DFT results

At the RPBE//r2SCAN+rVV10 level, the ligand transfer O* + GeF4 → O-GeF3* + F*, which hands F to a top Zn atom (originally bonded to 3 O) on bare wurtzite ZnO(10-10) (1.34 nm² cell) (remark: not checked against measurements; a higher saddle may lie on the way; the saddle covers only a later part of the step) shows a barrier height measured from the adsorbed state of 0.73 eV and a transition-state energy relative to the separated reactants of -0.59 eV.
According to ωB97M-V//r2SCAN+rVV10, the etch reaction MnCl2(s) + HCOOH(g) → MnCl(HCOO)(g) + HCl(g) of MnCl₂(s) (R-3m) (remark: only r2SCAN+rVV10 has a lab check's verdict) has an overall reaction energy per removed atom of 2.63 eV.
At the r2SCAN+rVV10 on rev-vdW-DF2 geometries level, an ordered monolayer of the alcohol C10H5F17O (R-OH → RO* + H*, R = 1H,1H,2H,2H-perfluorodecyl, H* on a surface anion) on bare AlN(10-10) (2.16 molecules per nm², 1 per cell) (remark: not checked against measurements) shows a grafting energy per molecule from the vapour onto the ungrafted surface (favourable when negative) of -4.40 eV.
According to ωB97X-D3(BJ), the gas-phase protolysis Hf(N(CH3)2)4 + (CH3)2NNH2 → Hf(CH3N(CH3)NH)(N(CH3)2)3 + HN(CH3)2 has a reaction entropy change ΔS at 298 K and a pressure of 1 bar of -17.1 J/(mol K) and a change in zero-point energy on reaction of 2.3 kJ/mol.
At the PBEsol on r2SCAN geometries level, an extra Mo atom in amorphous Al3O3N (charge +3, Fermi level at mid-gap, mean over cells' lowest sites) (remark: not checked against measurements; a learned potential made the glass; the glass settled further in some cells) shows a solution energy referenced to bulk Mo of 4.39 eV and a solution energy relative to an isolated Mo atom of -2.73 eV.
At the HISS level, the C(O)-Hᵢ complex in bixbyite In₂O₃ (spin magnetic moments of 1 and 0 μB in charge states 0 and -1, respectively) (remark: one charge is never the lowest (negative U); this method missed its lab check) shows a charge-state transition level (0/1−) referenced to the VBM of 2.82 eV and a charge-state transition level (0/1−) under the CBM of 0.73 eV.
According to PBEsol + Kubo-Greenwood, random substitution of tungsten by zirconium in W (Im3̄m) (N_defects/N_sites = 12.0/100, static ions, directional average) (remark: spin-orbit coupling, which is left out, would probably raise it) has a ρ0 of 16.3 μΩ cm and a concentration-normalised residual resistivity of the defects of 1.4 μΩ cm per % of sites.
At the rev-vdW-DF2 level, CH₃C(CH₂)NCHCHN on the Al-terminated (100) surface of NiAl shows a shortest interfacial C–Al bond, adsorbate C to surface Al of 2.02 Å, a shortest interfacial N–Al bond, adsorbate N to surface Al of 1.86 Å, a maximum C-C bond length within the adsorbate of 1.53 Å and a largest C-N bond length inside the adsorbate of 1.55 Å.